Computed values

DFT (LDA) run on FeSi₂C₆P₆ (space group P3̄1m) (remark: doubtful: it includes the strain energy of another functional's geometry) finished: E_form = 1.21 eV/atom